Relaxed structures from a DFT study of interstitial O near the interface of Al2SiO5 on GaN(0001)

They can include metastable forms and reference structures, such as a clean host or a free molecule. Learned potentials proposed many of the starting structures, and made any amorphous part.

A periodic cell (Al30Ga75H4N75O77Si15, charge +1, net moment 1 μB), relaxed in r2SCAN:
276
Lattice="11.4785 0 0 -0.4415 11.47 0 0.5053 -0.5656 23.5528" pbc="T T T"
N 3.59 0.915 0.024
N 7.233 8.584 0.018
N 1.002 10.126 0.033
N 0.472 1.655 0.056
N 2.698 3.963 0.08
N 8.098 5.528 0.066
Ga 3.671 7.461 0.086
N 10.286 7.836 0.052
N 9.387 10.858 0.069
Ga 8.463 0.712 0.485
Ga 5.394 1.472 0.481
Ga 7.585 3.713 0.538
Ga 4.523 4.475 0.545
Ga 5.838 9.803 0.538
Ga 10.691 2.998 0.633
Ga 1.423 5.293 0.627
Ga 9.891 5.992 0.601
Ga 6.716 6.798 0.581
Ga 2.823 10.539 0.581
Ga 2.244 2.187 0.681
Ga 0.582 8.332 0.657
Ga 8.928 9.07 0.706
Ga -0.328 11.372 0.713
O 3.984 7.088 2.053
N 8.475 0.683 2.47
N 5.401 1.408 2.469
N 7.611 3.721 2.51
N 4.543 4.405 2.529
N 5.834 9.87 2.52
N 2.719 10.69 2.55
N 2.278 2.227 2.608
N 10.692 2.979 2.582
N 1.432 5.316 2.586
N 9.853 6.034 2.562
N 6.794 6.778 2.552
N 0.471 8.372 2.59
N 8.904 9.107 2.625
N -0.359 11.388 2.631
N 3.282 7.893 2.872
Ga 6.736 0.18 3.167
Ga 3.626 0.98 3.198
Ga 8.922 2.454 3.173
Ga 5.867 3.156 3.163
Ga 2.757 4.015 3.201
Ga 11.144 4.747 3.22
Ga 8.104 5.492 3.178
Ga 5.17 6.059 3.206
Ga 10.206 7.83 3.236
Ga 7.133 8.58 3.207
Ga 0.981 10.137 3.249
Ga 9.343 10.895 3.224
Ga 0.524 1.705 3.251
Ga 4.095 9.58 3.286
Ga 1.63 7.054 3.352
N 6.718 0.184 5.13
N 8.922 2.462 5.128
N 5.832 3.229 5.121
N 8.043 5.523 5.136
N 4.935 6.294 5.098
N 3.622 0.948 5.158
N 0.533 1.7 5.196
N 2.736 4.003 5.156
N 11.136 4.758 5.164
N 10.246 7.834 5.182
N 7.139 8.595 5.156
N 4.066 9.404 5.209
N 0.979 10.128 5.196
N 9.356 10.89 5.17
N 1.812 7.063 5.254
Ga 11.56 -0.081 5.841
Ga 8.48 0.693 5.801
Ga 5.388 1.455 5.788
Ga 2.301 2.22 5.822
Ga 10.679 2.976 5.798
Ga 7.597 3.734 5.772
Ga 4.501 4.501 5.785
Ga 1.414 5.256 5.838
Ga 9.812 6.038 5.79
Ga 6.711 6.804 5.779
Ga 3.621 7.586 5.778
Ga 8.908 9.104 5.807
Ga 5.839 9.881 5.827
Ga 0.515 8.368 5.876
Ga 2.728 10.653 5.863
N 8.49 0.689 7.747
N 5.375 1.464 7.731
N 10.688 2.98 7.744
N 7.595 3.734 7.721
N 4.497 4.515 7.725
N 9.824 6.041 7.728
N 6.695 6.797 7.717
N 3.638 7.566 7.726
N 11.556 -0.091 7.803
N 2.298 2.209 7.787
N 1.426 5.271 7.769
N 0.551 8.369 7.812
N 8.92 9.095 7.756
N 5.824 9.873 7.765
N 2.732 10.625 7.811
Ga 8.044 5.533 8.318
Ga 6.711 0.204 8.36
Ga 3.634 0.932 8.428
Ga 0.514 1.701 8.407
Ga 8.929 2.475 8.384
Ga 5.817 3.251 8.37
Ga 2.747 4.005 8.411
Ga 11.139 4.759 8.379
Ga 4.934 6.286 8.406
Ga 1.883 7.062 8.398
Ga 10.259 7.825 8.388
Ga 7.148 8.579 8.377
Ga 4.06 9.329 8.433
Ga 9.339 10.869 8.438
Ga 0.976 10.149 8.502
N 8.066 5.549 10.24
N 6.703 0.229 10.277
N 8.941 2.49 10.341
N 5.807 3.267 10.313
N 11.158 4.755 10.323
N 1.893 7.056 10.328
N 10.297 7.813 10.32
N 7.137 8.565 10.309
N 3.632 0.919 10.391
N 0.496 1.694 10.367
N 2.737 4.006 10.372
N 4.931 6.262 10.359
N 4.061 9.299 10.383
N 9.301 10.854 10.415
N 0.971 10.173 10.507
Ga 5.397 1.468 10.946
Ga 2.28 2.207 10.898
Ga 7.591 3.795 10.86
Ga 9.821 6.04 10.87
Ga 6.709 6.777 10.899
Ga 5.836 9.882 10.898
Ga 8.432 0.712 10.972
Ga 10.69 3.005 10.991
Ga 1.427 5.302 10.968
Ga 0.576 8.321 10.957
Ga 8.899 9.017 11.023
Ga 11.478 -0.063 11.063
Ga 4.496 4.511 11.053
Ga 3.635 7.524 11.122
Ga 2.811 10.595 11.125
H 9 8.645 12.5
O 6.024 10.335 12.605
O 7.567 3.831 12.706
O 9.784 5.675 12.712
O 6.83 6.405 12.683
O 8.346 1.082 12.837
O 5.452 1.815 12.804
O 2.232 2.089 12.758
O 0.974 8.181 12.762
O 11.086 0.373 12.911
O 11.096 3.157 12.892
O 4.162 4.163 12.917
O 1.181 5.457 12.867
O 3.575 7.074 12.899
O 3.317 10.457 12.887
Al 7.11 2.259 13.411
Al 0.612 1.78 13.523
Al 11.136 4.833 13.495
Al 8.182 5.428 13.517
Al 3.865 2.242 13.607
Al 2.153 6.66 13.793
Al 9.505 0.181 13.887
O 8.143 10.092 14.027
Si 6.455 10.079 14.097
Si 0.558 8.827 14.188
Al 6.345 7.05 14.286
Si 4.282 4.768 14.449
O 1.336 10.216 14.439
Si 2.875 10.806 14.382
O 10.498 8.882 14.473
O 8.122 7.034 14.621
O 5.939 8.657 14.639
O 3.462 0.904 14.665
Al 8.84 8.627 14.85
O 8.753 4.476 14.888
O 5.562 5.602 14.856
O 6.477 -0.266 15.145
O 7.122 2.409 15.08
O 4.096 3.254 15.137
O 2.947 5.508 15.098
O 1.164 7.549 15.088
O 0.789 1.737 15.195
O 11.193 5.25 15.269
O 9.737 0.757 15.463
O 3.558 10.28 15.84
Si 9.763 4.761 16.037
Al 0.096 6.761 16.426
O 8.649 9.205 16.434
Al 5.616 -0.376 16.631
Al 1.072 0.844 16.581
Si 6.687 2.443 16.573
Al 3.65 2.386 16.734
O 5.322 1.521 16.838
O 10.105 3.382 16.881
Al 2.767 5.028 16.948
O 0.758 10.594 16.875
Al 9.508 1.377 17.002
O 1.754 3.513 16.977
O 9.698 6.124 16.957
O 6.617 3.895 17.226
O 2.699 0.985 17.311
O 1.466 6.18 17.402
O 11.17 8.15 17.411
Al 2.663 10.648 17.388
O 7.793 1.609 17.517
Al 11.71 3.253 17.73
O 4.005 3.882 17.736
O 3.906 6.635 17.671
O 6.539 10.115 17.735
O 6.712 6.802 17.75
Si 8.157 9.7 17.832
O 11.309 1.4 17.892
Si 0.396 9.434 17.967
O 9.373 -0.28 18.228
Al 8.441 6.752 18.223
O 2.034 9.07 18.18
O 4.223 10.808 18.205
Al 2.414 7.338 18.396
Si 5.315 6.904 18.518
Al 5.554 4.056 18.586
O 8.444 8.454 18.845
Al 10.756 0.147 19.247
O 11.321 4.105 19.204
Al 5.468 10.09 19.199
O 11.254 10.196 19.215
O 8.827 5.324 19.269
O 4.955 8.305 19.318
Al 7.549 1.702 19.362
O 9.156 2.551 19.464
O 5.362 5.571 19.539
O 6.189 2.768 19.617
Si 9.746 4.099 19.672
O 7.118 0.046 19.927
O 2.104 6.961 20.002
O 10.685 0.895 20.899
O 5.359 10.039 21.066
O 1.758 -0.374 21.3
O 7.664 1.905 21.331
O 1.419 2.551 21.3
O 10.108 3.823 21.304
O 2.328 4.705 21.268
O 9.406 7.272 21.289
O 6.367 7.461 21.298
O 2.929 9.034 21.331
O 8.052 9.841 21.34
O 4.622 2.639 21.413
O 6.785 4.428 21.416
Al 5.725 5.813 21.415
Si 2.344 6.332 21.449
Al 4.617 8.434 21.378
O 0.241 8.644 21.442
Al 9.435 2.132 21.521
Si 6.264 2.904 21.486
Al 0.462 4.209 21.533
O 0.347 6.039 21.458
O 4.039 6.659 21.529
Si 6.773 10.8 21.465
Al 7.94 8.119 21.659
Al 0.831 0.978 21.752
Al 3.05 3.196 21.781
Si 1.53 9.588 21.803
Si 10.887 7.314 21.852
H 4.042 0.35 22.556
H 8.574 4.962 22.597
H 9.898 10.218 22.602
N 7.185 -0.367 23.249
N 2.287 6.508 23.342
N 9.475 1.918 23.418
N 6.336 2.664 23.396
N 5.55 5.625 23.403
N 4.628 8.728 23.45
N 11.706 4.163 23.495

A periodic cell (Al30Ga75H4N75O77Si15, charge +1, net moment 1 μB), relaxed in r2SCAN:
276
Lattice="11.4785 0 0 -0.4415 11.47 0 0.5053 -0.5656 23.5528" pbc="T T T"
N 3.587 0.951 0.013
N 7.233 8.594 0.026
N 1.008 10.131 0.022
N 0.462 1.663 0.06
N 2.686 3.975 0.08
N 8.063 5.556 0.086
Ga 3.636 7.582 0.09
N 10.291 7.844 0.062
N 9.387 10.865 0.068
Ga 8.469 0.729 0.48
Ga 5.391 1.499 0.479
Ga 7.568 3.733 0.548
Ga 5.853 9.845 0.504
Ga 2.829 10.575 0.542
Ga 10.679 3.005 0.637
Ga 4.496 4.511 0.582
Ga 1.401 5.29 0.626
Ga 9.87 6 0.605
Ga 6.679 6.827 0.62
Ga 2.234 2.201 0.681
Ga 0.596 8.334 0.659
Ga 8.93 9.076 0.709
Ga -0.324 11.373 0.709
O 3.689 8.139 2.045
N 8.495 0.686 2.466
N 5.405 1.419 2.467
N 7.599 3.729 2.519
N 5.896 9.915 2.492
N 2.738 10.693 2.525
N 2.271 2.202 2.607
N 10.675 2.948 2.583
N 4.515 4.413 2.556
N 1.366 5.224 2.582
N 9.826 6.029 2.568
N 6.716 6.794 2.584
N 0.564 8.318 2.597
N 8.935 9.087 2.628
N -0.34 11.355 2.628
N 3.502 7.098 2.879
Ga 6.761 0.208 3.163
Ga 3.632 0.979 3.193
Ga 0.519 1.681 3.248
Ga 8.91 2.453 3.178
Ga 5.852 3.172 3.17
Ga 2.735 3.981 3.211
Ga 11.096 4.713 3.226
Ga 8.06 5.509 3.187
Ga 10.249 7.812 3.236
Ga 7.148 8.583 3.207
Ga 4.154 9.636 3.208
Ga 1.014 10.107 3.241
Ga 9.356 10.883 3.221
Ga 5.082 6.091 3.283
Ga 1.657 6.942 3.357
N 6.72 0.159 5.125
N 8.918 2.442 5.133
N 5.835 3.202 5.129
N 8.049 5.505 5.144
N 4.067 9.329 5.107
N 3.63 0.915 5.152
N 0.533 1.675 5.194
N 2.738 3.971 5.168
N 11.131 4.731 5.17
N 4.972 6.234 5.201
N 10.259 7.813 5.181
N 7.15 8.571 5.156
N 0.987 10.099 5.187
N 9.363 10.871 5.167
N 1.819 7.024 5.258
Ga 11.568 -0.107 5.837
Ga 8.483 0.669 5.802
Ga 5.393 1.429 5.788
Ga 2.303 2.186 5.825
Ga 10.677 2.95 5.803
Ga 7.597 3.716 5.778
Ga 4.506 4.456 5.818
Ga 1.411 5.219 5.848
Ga 9.816 6.018 5.793
Ga 6.729 6.78 5.807
Ga 3.634 7.529 5.78
Ga 8.919 9.085 5.804
Ga 5.836 9.845 5.8
Ga 2.743 10.607 5.831
Ga 0.529 8.338 5.871
N 8.493 0.666 7.747
N 5.378 1.441 7.73
N 10.69 2.956 7.748
N 7.597 3.715 7.728
N 9.829 6.021 7.731
N 6.708 6.78 7.741
N 3.64 7.545 7.727
N 5.819 9.848 7.742
N 11.562 -0.115 7.799
N 2.3 2.181 7.788
N 4.496 4.481 7.754
N 1.428 5.244 7.777
N 0.557 8.345 7.808
N 8.925 9.076 7.754
N 2.745 10.594 7.785
Ga 8.051 5.512 8.329
Ga 6.712 0.177 8.351
Ga 3.639 0.902 8.42
Ga 0.516 1.677 8.408
Ga 8.93 2.453 8.387
Ga 5.823 3.223 8.382
Ga 2.747 3.976 8.422
Ga 11.14 4.737 8.384
Ga 4.939 6.262 8.407
Ga 1.886 7.038 8.399
Ga 10.263 7.806 8.387
Ga 7.152 8.564 8.376
Ga 4.063 9.304 8.432
Ga 9.345 10.848 8.438
Ga 0.985 10.125 8.491
N 8.07 5.53 10.249
N 6.705 0.208 10.269
N 8.943 2.471 10.344
N 5.812 3.245 10.322
N 11.159 4.737 10.327
N 1.895 7.036 10.33
N 10.3 7.797 10.32
N 7.139 8.552 10.308
N 3.634 0.896 10.385
N 0.497 1.675 10.367
N 2.737 3.985 10.38
N 4.933 6.242 10.361
N 4.063 9.28 10.381
N 9.305 10.837 10.416
N 0.976 10.155 10.498
Ga 5.399 1.445 10.948
Ga 2.282 2.184 10.897
Ga 7.595 3.777 10.867
Ga 9.825 6.024 10.875
Ga 6.711 6.761 10.898
Ga 5.838 9.864 10.897
Ga 8.431 0.694 10.97
Ga 10.692 2.987 10.994
Ga 1.428 5.283 10.973
Ga 0.58 8.304 10.953
Ga 8.901 9.001 11.024
Ga 11.481 -0.08 11.062
Ga 4.499 4.491 11.054
Ga 3.637 7.505 11.121
Ga 2.813 10.575 11.124
H 8.997 8.626 12.501
O 6.02 10.329 12.601
O 7.569 3.821 12.713
O 9.785 5.665 12.718
O 6.828 6.396 12.684
O 8.342 1.074 12.835
O 5.45 1.803 12.805
O 2.232 2.076 12.756
O 0.977 8.174 12.76
O 11.087 0.364 12.911
O 11.096 3.148 12.894
O 4.161 4.154 12.921
O 1.18 5.448 12.87
O 3.576 7.063 12.9
O 3.314 10.44 12.886
Al 7.107 2.249 13.415
Al 0.613 1.771 13.524
Al 11.135 4.824 13.499
Al 8.181 5.421 13.52
Al 3.863 2.238 13.608
Al 2.149 6.658 13.791
Al 9.504 0.18 13.887
O 8.142 10.091 14.022
Si 6.455 10.077 14.093
Si 0.558 8.823 14.184
Al 6.342 7.046 14.286
Si 4.277 4.766 14.45
O 1.333 10.212 14.439
Si 2.872 10.799 14.379
O 10.497 8.875 14.465
O 8.119 7.03 14.62
O 5.941 8.656 14.639
O 3.462 0.896 14.658
Al 8.838 8.623 14.841
O 8.75 4.477 14.898
O 5.556 5.601 14.858
O 6.476 -0.26 15.133
O 7.119 2.415 15.082
O 4.089 3.252 15.139
O 2.942 5.507 15.099
O 1.163 7.549 15.086
O 0.79 1.743 15.195
O 11.19 5.254 15.271
O 9.729 0.771 15.458
O 3.558 10.281 15.838
Si 9.762 4.77 16.043
Al 0.091 6.772 16.425
O 8.648 9.204 16.424
Al 5.613 -0.358 16.618
Al 1.079 0.869 16.591
Si 6.69 2.463 16.576
Al 3.659 2.402 16.745
O 5.327 1.537 16.84
O 10.104 3.398 16.896
Al 2.756 5.038 16.947
O 0.761 10.616 16.878
Al 9.505 1.377 17.005
O 1.746 3.523 16.991
O 9.698 6.138 16.958
O 6.612 3.916 17.224
O 2.708 1.001 17.314
O 1.459 6.191 17.403
O 11.171 8.169 17.402
Al 2.665 10.66 17.386
O 7.796 1.638 17.528
Al 11.704 3.27 17.748
O 4.002 3.906 17.734
O 3.901 6.66 17.667
O 6.706 6.819 17.748
O 6.549 10.14 17.724
Si 8.164 9.714 17.82
O 11.311 1.417 17.901
Si 0.395 9.452 17.964
O 9.387 -0.269 18.204
Al 8.436 6.771 18.218
O 2.033 9.086 18.179
O 4.229 10.829 18.194
Al 2.406 7.352 18.395
Si 5.309 6.929 18.515
Al 5.55 4.096 18.584
O 8.446 8.472 18.839
Al 10.753 0.16 19.25
O 11.32 4.126 19.223
Al 5.479 10.116 19.179
O 11.25 10.208 19.215
O 8.817 5.345 19.27
O 4.958 8.334 19.311
Al 7.542 1.755 19.373
O 9.155 2.578 19.474
O 5.349 5.605 19.544
O 6.184 2.824 19.629
Si 9.741 4.126 19.68
O 7.171 0.089 19.926
O 2.095 6.969 20
O 10.666 0.914 20.901
O 5.364 10.09 21.023
O 1.73 -0.358 21.3
O 7.646 1.972 21.344
O 1.405 2.565 21.305
O 10.092 3.855 21.313
O 2.332 4.714 21.264
O 9.403 7.273 21.3
O 6.357 7.489 21.305
Al 4.609 8.49 21.348
O 2.916 9.074 21.288
O 8.048 9.842 21.343
O 4.605 2.613 21.417
Al 5.674 5.867 21.44
Si 2.334 6.341 21.447
O 0.231 8.653 21.442
Si 6.785 10.823 21.45
Al 9.42 2.162 21.525
Si 6.234 2.936 21.508
Al 0.452 4.22 21.528
O 6.705 4.477 21.477
O 0.351 6.051 21.463
O 4.022 6.704 21.53
Al 7.937 8.122 21.668
Al 0.81 0.995 21.759
Al 3.042 3.201 21.783
Si 1.519 9.604 21.79
Si 10.886 7.322 21.86
H 4.048 0.401 22.545
H 8.531 5.001 22.618
H 9.896 10.22 22.602
N 7.193 -0.327 23.23
N 2.283 6.515 23.339
N 4.652 8.825 23.345
N 9.462 1.94 23.421
N 6.311 2.702 23.416
N 11.685 4.172 23.491
N 5.474 5.701 23.512

A periodic cell (Al30Ga75H4N75O77Si15, charge +1, net moment 1 μB), relaxed in r2SCAN:
276
Lattice="11.4785 0 0 -0.4415 11.47 0 0.5053 -0.5656 23.5528" pbc="T T T"
N 3.585 0.957 0.009
N 7.231 8.597 0.027
N 1.003 10.132 0.023
N 0.462 1.665 0.059
N 2.685 3.98 0.08
N 8.059 5.559 0.086
N 10.284 7.844 0.059
N 9.384 10.868 0.068
Ga 3.613 7.593 0.199
Ga 8.466 0.73 0.481
Ga 5.389 1.501 0.477
Ga 7.565 3.734 0.546
Ga 5.855 9.854 0.506
Ga 2.827 10.584 0.539
Ga 10.677 3.005 0.633
Ga 4.494 4.518 0.579
Ga 1.395 5.295 0.612
Ga 9.868 6.001 0.597
Ga 6.673 6.831 0.614
Ga 0.59 8.333 0.645
Ga 2.233 2.205 0.68
Ga 8.928 9.078 0.706
Ga -0.327 11.375 0.707
N 3.644 8.048 2.127
N 8.494 0.688 2.467
N 5.405 1.416 2.464
N 7.6 3.731 2.52
N 5.905 9.921 2.49
N 2.735 10.695 2.52
N 2.274 2.205 2.606
N 10.674 2.945 2.581
N 4.52 4.411 2.557
N 1.361 5.224 2.574
N 9.827 6.031 2.564
N 6.709 6.798 2.585
N 0.572 8.316 2.591
N 8.936 9.089 2.627
N -0.341 11.355 2.627
O 3.486 6.983 2.964
Ga 6.757 0.204 3.164
Ga 3.634 0.972 3.192
Ga 0.522 1.681 3.246
Ga 8.909 2.452 3.177
Ga 5.855 3.16 3.168
Ga 2.736 3.984 3.209
Ga 11.091 4.706 3.221
Ga 8.067 5.509 3.186
Ga 10.243 7.816 3.233
Ga 7.146 8.592 3.208
Ga 4.145 9.584 3.183
Ga 1.018 10.113 3.238
Ga 9.355 10.887 3.22
Ga 5.131 6.036 3.317
Ga 1.598 6.917 3.372
N 6.723 0.161 5.126
N 8.92 2.444 5.133
N 5.838 3.202 5.128
N 8.053 5.507 5.143
N 4.071 9.331 5.104
N 3.632 0.917 5.151
N 0.536 1.677 5.192
N 2.741 3.975 5.166
N 11.134 4.733 5.166
N 4.983 6.231 5.206
N 1.82 7.027 5.249
N 10.262 7.814 5.178
N 7.153 8.573 5.157
N 0.99 10.101 5.184
N 9.365 10.873 5.166
Ga 11.571 -0.105 5.835
Ga 8.484 0.671 5.802
Ga 5.395 1.429 5.788
Ga 2.306 2.186 5.823
Ga 10.68 2.95 5.802
Ga 7.6 3.717 5.779
Ga 4.508 4.452 5.825
Ga 9.819 6.019 5.793
Ga 6.738 6.785 5.814
Ga 3.64 7.535 5.764
Ga 8.921 9.088 5.804
Ga 5.834 9.847 5.796
Ga 2.751 10.605 5.825
Ga 1.414 5.218 5.851
Ga 0.531 8.344 5.871
N 8.495 0.668 7.747
N 5.38 1.442 7.73
N 10.692 2.958 7.747
N 7.599 3.716 7.728
N 9.831 6.022 7.73
N 6.711 6.782 7.745
N 3.642 7.544 7.718
N 5.821 9.849 7.74
N 11.564 -0.113 7.797
N 2.302 2.182 7.787
N 4.498 4.482 7.756
N 1.43 5.246 7.776
N 0.56 8.346 7.806
N 8.928 9.078 7.753
N 2.747 10.595 7.781
Ga 8.054 5.513 8.331
Ga 6.714 0.177 8.351
Ga 3.64 0.902 8.419
Ga 0.518 1.678 8.407
Ga 8.932 2.454 8.387
Ga 5.826 3.223 8.384
Ga 2.748 3.977 8.424
Ga 11.142 4.738 8.384
Ga 4.94 6.264 8.406
Ga 1.89 7.04 8.398
Ga 10.266 7.807 8.387
Ga 7.154 8.567 8.378
Ga 4.065 9.304 8.428
Ga 9.348 10.85 8.438
Ga 0.988 10.127 8.489
N 6.707 0.209 10.269
N 8.944 2.473 10.343
N 5.814 3.247 10.323
N 11.161 4.739 10.327
N 8.072 5.532 10.25
N 1.897 7.037 10.328
N 10.302 7.798 10.319
N 7.141 8.554 10.309
N 3.636 0.897 10.384
N 0.498 1.676 10.367
N 2.738 3.986 10.381
N 4.934 6.244 10.361
N 4.065 9.28 10.378
N 9.306 10.839 10.415
N 0.977 10.157 10.496
Ga 5.4 1.446 10.949
Ga 2.284 2.185 10.898
Ga 7.597 3.778 10.868
Ga 9.827 6.026 10.876
Ga 6.713 6.763 10.899
Ga 5.838 9.866 10.898
Ga 8.433 0.695 10.971
Ga 10.693 2.989 10.994
Ga 1.429 5.285 10.974
Ga 0.582 8.306 10.952
Ga 8.903 9.003 11.024
Ga 11.483 -0.079 11.063
Ga 4.5 4.493 11.056
Ga 3.638 7.507 11.122
Ga 2.814 10.575 11.123
H 8.999 8.628 12.501
O 6.019 10.333 12.602
O 7.57 3.822 12.713
O 9.786 5.667 12.718
O 6.828 6.396 12.685
O 8.343 1.075 12.835
O 5.451 1.805 12.805
O 2.232 2.079 12.756
O 0.972 8.175 12.759
O 11.087 0.365 12.911
O 11.097 3.149 12.893
O 4.161 4.155 12.922
O 1.18 5.449 12.87
O 3.573 7.064 12.9
O 3.313 10.434 12.885
Al 7.107 2.25 13.415
Al 0.613 1.772 13.524
Al 11.135 4.825 13.501
Al 8.182 5.422 13.521
Al 3.864 2.237 13.609
Al 2.149 6.657 13.793
Al 9.505 0.181 13.889
O 8.141 10.092 14.022
Si 6.454 10.079 14.094
Si 0.555 8.824 14.183
Al 6.342 7.046 14.287
O 1.332 10.211 14.438
Si 2.872 10.796 14.378
Si 4.276 4.765 14.452
O 10.495 8.879 14.467
O 8.119 7.031 14.621
O 5.94 8.656 14.636
O 3.463 0.894 14.654
Al 8.836 8.625 14.844
O 8.752 4.476 14.897
O 5.555 5.601 14.858
O 6.475 -0.261 15.137
O 7.117 2.414 15.083
O 4.086 3.251 15.14
O 2.942 5.508 15.101
O 1.161 7.549 15.086
O 0.79 1.746 15.196
O 11.191 5.255 15.272
O 9.728 0.773 15.461
O 3.556 10.28 15.839
Si 9.763 4.77 16.044
Al 0.09 6.773 16.427
O 8.64 9.208 16.425
Al 5.612 -0.358 16.623
Al 1.076 0.869 16.591
Si 6.687 2.463 16.576
Al 3.655 2.406 16.749
O 5.324 1.538 16.841
O 10.104 3.4 16.899
O 0.758 10.616 16.877
Al 9.501 1.376 17.009
O 1.746 3.526 16.996
Al 2.757 5.044 16.953
O 9.696 6.139 16.959
O 6.612 3.916 17.223
O 2.705 1.002 17.312
O 1.456 6.194 17.407
O 11.166 8.172 17.4
Al 2.661 10.66 17.385
O 7.791 1.636 17.528
O 4.003 3.908 17.736
O 3.895 6.656 17.671
O 6.703 6.818 17.742
O 6.544 10.143 17.731
Al 11.704 3.27 17.752
Si 8.158 9.714 17.823
O 11.309 1.416 17.902
Si 0.392 9.453 17.964
O 9.382 -0.269 18.208
Al 8.431 6.769 18.218
O 2.029 9.086 18.18
O 4.224 10.83 18.196
Al 2.404 7.353 18.403
Si 5.307 6.93 18.515
Al 5.552 4.102 18.584
O 8.441 8.471 18.839
O 11.319 4.121 19.231
Al 5.468 10.107 19.183
O 11.246 10.208 19.214
Al 10.749 0.16 19.252
O 8.813 5.34 19.268
O 4.955 8.332 19.305
Al 7.537 1.757 19.374
O 9.154 2.573 19.469
O 5.353 5.608 19.544
O 6.185 2.833 19.632
Si 9.736 4.122 19.68
O 7.161 0.095 19.933
O 2.08 6.974 20.006
O 10.664 0.914 20.904
O 5.362 10.084 21.027
O 1.726 -0.359 21.299
O 7.644 1.983 21.345
O 1.404 2.566 21.302
O 10.082 3.851 21.313
O 2.329 4.717 21.261
O 9.394 7.279 21.297
O 6.352 7.495 21.312
O 2.916 9.074 21.299
O 8.047 9.847 21.343
O 4.601 2.61 21.417
Al 5.659 5.879 21.449
Si 2.354 6.345 21.448
Al 4.608 8.484 21.383
O 0.227 8.652 21.443
Al 9.417 2.16 21.527
Si 6.229 2.941 21.508
Al 0.446 4.224 21.515
O 6.686 4.486 21.491
O 0.325 6.043 21.454
O 4.023 6.704 21.52
Si 6.779 10.823 21.45
Al 7.932 8.127 21.668
Al 0.81 0.996 21.757
Al 3.039 3.205 21.78
Si 1.515 9.602 21.79
Si 10.879 7.319 21.852
H 4.047 0.409 22.54
H 8.527 5.003 22.618
H 9.893 10.224 22.602
N 7.192 -0.323 23.229
N 2.274 6.516 23.326
N 9.459 1.941 23.423
N 6.307 2.706 23.419
N 4.652 8.825 23.363
N 11.68 4.17 23.487
N 5.463 5.714 23.521
